First-principles data

formula	symmetry	case	method	remark	result
In-Zn-O in the amorphous phase (In:Zn at. ratio 2:1)	-	O atom (bonded to 3 In and 1 Zn; 2.54 Å from the defect) at interstitial H (charge -1; as H on metal; nearest metals Zn at 2.0 Å, In at 2.0 Å, Zn at 2.0 Å, Zn at 2.3 Å and Zn at 3.1 Å)	LAK on r2SCAN geometries	such values missed their lab check; a learned potential made the glass; it may ionize in a larger cell; usually not the lowest form at this charge	electric quadrupole coupling constant C_Q of the O-17 nucleus -2.66 MHz
In-Ga-O in the amorphous phase (In:Ga at. ratio 1:2)	-	O atom (bonded to 2 In and 1 Ga; 3.47 Å from the defect) at an O vacancy (charge 0; the missing O was bonded to 2 In and 1 Ga; nearest metals Ga at 1.6 Å, In at 1.7 Å, In at 2.7 Å, In at 2.9 Å and Ga at 3.4 Å)	HSE06 on r2SCAN geometries	such values missed their lab check; a learned potential made the glass	electric quadrupole coupling constant C_Q of the O-17 nucleus 6.35 MHz
aqueous Sn(OH)-OSnOH + H2O2 reaction (Sn–O cleaved, etchant O–O bond preserved, SnO cluster model)	-	3 further explicit waters, etchant at 1 mol/L, a second alternative to the lowest path found, a path on which the metal first binds the new group	r2SCAN-D4/SMD//B3LYP-D4	this method missed its lab check; the metal has fewer neighbors than in many solids, so may react far more easily than its film; the metal may hold too few waters; ωB97M-V's barriers on metals are below measured ones; forms with a further bridge, which can be much lower, were left out	Gibbs free energy of activation ΔG‡ at 25 °C for the greatest climb from the reactants or any previously reached minimum 42.0 kJ mol⁻¹
F-doped 2H-MoTe2 (P63/mmc, 6.25% of Te sites substituted, 1.6×10²¹ cm⁻³)	-	3D bulk layered phase, charge-neutral ordered dopants, undoped r2SCAN+rVV10 cell, 3m dopant site, no spin-orbit	HSE06 on r2SCAN+rVV10 geometries	not checked against measurements; another form is close in energy, and other methods may prefer it	calculated second-lowest majority-spin impurity band in the forbidden gap, mean energy relative to the valence band edge 0.70 eV; calculated bottom of the second-lowest in-gap impurity band in the majority-spin channel, referenced to the valence band maximum 0.21 eV; calculated upper edge of the second-lowest majority-spin in-gap impurity band relative to the VBM 1.07 eV; band filling of the second-lowest majority-channel impurity band inside the gap 22 %; F weight of the second-lowest majority-spin in-gap impurity band 0.0 %; site-projected weight on the neighbors of F (second in-gap impurity band from the bottom, majority spin) 71 %
GaN	-	Mn_Ga-Mg_Ga complex, charge 0, spin 3/2, about Cs symmetry, nucleus: Ga with 4 N at 1.94 to 1.98 Å, 3.18 Å from the atom with the most spin, mean of 2 alike	PBEsol on HSE06 geometries	-	⁶⁹Ga quadrupole coupling constant 11.3 MHz; Voronoi spin population of the atom 0.016 electrons
perovskite SrZrO3:Hf (6 Hf_Zr per 8 f.u.)	-	single SQS realization in space group P21/m, no external stress, a ≤ b ≤ c in the pseudocubic frame	DFT-PBEsol	not checked against measurements	a 4.069 Å; cell length b 4.079 Å; lattice constant c 4.079 Å; cell volume divided by the number of formula units 67.71 Å³; average bond angle at anions shared by neighboring octahedra 156.1 °; largest deviation of α, β or γ from 90° 0.5 °
amorphous SnO2 network	-	one Kr atom, guest in the most stable position of one cell, its centre 2.28 Å from the nearest atom of the empty glass, nearest guest–host pair Kr–O at 2.65 Å	r2SCAN on r2SCAN+rVV10 geometries	not checked against measurements; a learned potential made the glass	ΔE_sol (free gas → dissolved state, negative if exothermic) 1.98 eV
monoclinic ZrO2	P2_1/c	Cl_O-C_O complex, charge 0, spin 1/2, on the O site with 4 Zr at a mean 2.21 Å and the O site with 3 Zr at a mean 2.09 Å, about C1 symmetry, nucleus: Zr with 6 O at 2.07 to 2.36 Å and 1 C at 2.21 Å, 2.21 Å from the atom with the most spin	r2SCAN on HSE06 geometries	this charge is never the stable one	quadrupole interaction constant eQV_zz/h for zirconium-91 -26.7 MHz; Voronoi spin population of the atom 0.093 electrons
F_i in a-In-Ga-Zn-O (In:Ga:Zn = 1:2:1)	-	mean of the values at the individual sites	hybrid DFT (HSE06)	a learned potential made the glass; not checked against measurements; a lower hop is often missed; one hop doesn't show how mobile it is	minimum Ea for a single F hop (q = -1) 0.93 eV
diffusion of the F interstitial or interstitialcy along the Σ3 (111)[1-10] symmetric tilt grain boundary in rock-salt TiN	-	-	DFT-PBEsol	not checked against measurements	segregation energy referenced to the identical defect in bulk TiN (negative values favor segregation) -1.98 eV
SiO2 on Si(001) (model 4)	-	Si atom (bonded to 1 F at 1.57 Å and 3 O at 1.62 to 1.64 Å; bonded to the added F; 3.8 Å into the amorphous SiO2 from the interface) at a Si dangling bond (backed by three O) with added F (charge 0; 4.0 Å into the amorphous SiO2 from the interface) in a stack	PBEsol ΔSCF on HSE06 geometries	atoms' shifts narrowly missed their lab check; one small model of the interface; the frozen core made Si's shifts 12% too large in test molecules; includes this model's interface dipole	silicon 2p core-electron binding energy relative to its average inside the Si with the defect absent 3.94 eV; ΔE_init(Si 2p) relative to the mean binding energy inside the defect-free Si 1.49 eV; Si 2p XPS shift, screening part (ref. average peak position inside defect-free silicon) 2.45 eV
interstitial O in amorphous In-Ga-O with an In/Ga atomic ratio of 1/1	-	site hosting a peroxide anion at net defect charge 0, cation–O distances 1.91 Å (Ga) and 2.38 Å (In) for one atom, 2.12 and 2.13 Å (both In) for the other	hybrid DFT (HSE06)	a learned potential made the glass; not checked against measurements, and a related check on crystals missed; a single hole may be bound too weakly; one site in one model	effective correlation energy U -0.78 eV
(CH3)2NNH2* dissociation into N(CH3)2* and NH2* on Ir(111) with 2.9 preadsorbed PF3 per nm²	-	lateral cell area: 1.03 nm²	r2SCAN+rVV10//rev-vdW-DF2	the same calculation in rev-vdW-DF2 missed its lab check on clean surfaces' barriers; any barrier to entering the layer is left out	ETS relative to the gas-phase reactant -1.92 eV
reaction Ni(CH2CHCH2)(Cp)* → Ni(Cp)* + CH2CHCH2* on Si-terminated NiSi2(111) precovered with 5.2 I per nm²	-	lateral cell area: 1.15 nm²	rev-vdW-DF2	this method missed its lab check on clean surfaces' barriers; any barrier to entering the layer is left out	ETS relative to the gas-phase reactant -0.33 eV
reconstructed amorphous SiO2 surface with free OH, with 5.5 HF/nm² added	-	recoil ejection of H from the surface, kick along the outward normal to the H atom and not to its ligands, which has 1 H-F bond to the surface or its ligands and lies 2.42 Å below the highest atom, 1.45 nm² cell at 0 K, one trajectory after a recoil of 6.378 eV, the departing fragment being the kicked atoms with any ligands that hung on them, less any that have broken away	r2SCAN molecular dynamics	a learned potential made the glass	kinetic energy of the leaving fragment in the normal direction, t = 35.71 fs 0.17 eV
α-Al2O3	R-3c	Cl on O's site next to Ga on Al's site, charge 0, spin 1/2, about C1 symmetry, nucleus: O with 3 Al at 1.83 to 1.93 Å and 1 Ga at 1.98 Å, 1.98 Å from the atom with the most spin	DD-PBE0 on HSE06 geometries	this charge is never the stable one	¹⁷O isotropic hyperfine coupling constant -134 MHz; anisotropic ¹⁷O hyperfine coupling constant b (A∥ = a + 2b) -16.7 MHz; Voronoi spin population of the atom 0.103 electrons
C	Fd-3m	Be_C-As_C complex, charge 0, spin 1/2, about C3v symmetry, nucleus: C with 4 C at 1.53 to 1.56 Å, 3.73 Å from the atom with the most spin, mean of 3 alike	r2SCAN on HSE06 geometries	in a test radical the isotropic part was over 25% off the all-electron value	¹³C Fermi contact term a 12.0 MHz; dipolar ¹³C hyperfine coupling constant T (A∥ = a_iso + 2T) 3.90 MHz
first transition state in the aqueous cleavage of the Si-C bond of Si(OH)3-CH2Si(OH)3 (a cluster model of SiC or SiCO) by acid hydrolysis with H3O⁺	-	3 further explicit waters, etchant at 1 mol/L, dissociative path; at this point: H transfer	B3LYP-D4/C-PCM	-	distance between the central Si and the leaving C 1.923 Å; magnitude of the imaginary frequency ν‡ 1230 cm⁻¹
rutile TiO2	-	Tc_Ti center, charge +2, spin 1/2, about C2 symmetry, nucleus: Ti with 6 O at 1.87 to 2.04 Å, 3.04 Å from the atom with the most spin, mean of 2 alike	r2SCAN on HSE06 geometries	hardly checked against measurements for such a metal; in a test radical the isotropic part was over 25% off the all-electron value	isotropic hyperfine parameter a for ⁴⁷Ti -12.4 MHz; dipolar hyperfine constant T for ⁴⁷Ti (A∥ = a_iso + 2T) -1.08 MHz
W(CH3O)2Br3 + CH3OH → W(CH3O)3Br2 + HBr (gas-phase protonolysis)	-	-	ωB97X-D3(BJ)	-	change in entropy from reactants to products at 298 K and 1 bar -16.9 J/(mol K); ZPE correction to ΔH_rxn -10.7 kJ mol⁻¹
gaseous TaF5(C2H4)	-	name: (ethylene)pentafluorotantalum	G0W0@ωB97X-D3(BJ)//ωB97X-D3(BJ)	not checked against measurements	binding energy of the occupied level numbered 7 from the HOMO, degenerate sets counted once 16.3 eV; binding energy of the occupied level numbered 8 from the HOMO, degenerate sets counted once 17.0 eV; binding energy of the occupied level numbered 9 from the HOMO, degenerate sets counted once 17.1 eV; binding energy of the occupied level numbered 10 from the HOMO, degenerate sets counted once 17.5 eV; binding energy of the occupied level numbered 11 from the HOMO, degenerate sets counted once 17.8 eV; binding energy of the occupied level numbered 12 from the HOMO, degenerate sets counted once 21.0 eV
IrSi	Pnma	dissolved Ge, rich limits from the elemental reference phases or the onset of spontaneous vacancy formation, neglecting secondary compound phases	RPBE on r2SCAN geometries	not checked against measurements; a lower, disordered structure isn't counted; this route is in doubt	equilibrium interstitial diffusion activation energy Q in the Ir-rich limit, measured from its lowest-energy site 3.85 eV; equilibrium interstitial diffusion activation energy Q in the Si-rich limit, measured from its lowest-energy site 2.69 eV
a-In–Ga–Zn–O with cation ratio In:Ga:Zn = 5:1:3	-	O atom (neighbours Ga at 1.82 Å (which has 4 O), In at 2.11 Å (6 O), In at 2.30 Å (5 O); 3.31 Å from the defect) at an O vacancy holding one H (charge +1; as H on metal; the missing O was bonded to 4 In; nearest metals In at 2.0 Å, In at 2.0 Å, In at 2.3 Å, In at 3.6 Å and In at 3.6 Å)	LAK ΔSCF on r2SCAN geometries	not checked against measurements; a learned potential made the glass; without the cell's charged background, about 0.2 eV higher per unit of positive charge	oxygen 1s core-level binding energy minus its mean value in the film without defects -0.41 eV
4H-SiC	P63mc	S on C's site next to interstitial F, 4H polytype, charge 0, spin 1/2, on the hexagonal site of C, about Cs symmetry, nucleus: C with 4 Si at 1.88 to 1.89 Å, 3.55 Å from the atom with the most spin, mean of 2 alike	hybrid DFT (HSE06)	probably depends on the cell's size	principal ¹³C hyperfine coupling constant of smallest magnitude 27.7 MHz; A(¹³C) principal value (second largest in magnitude) 27.9 MHz; largest-magnitude principal value of the ¹³C hyperfine tensor 28.2 MHz; core spin-polarisation contribution to the ¹³C Fermi contact term 0.90 MHz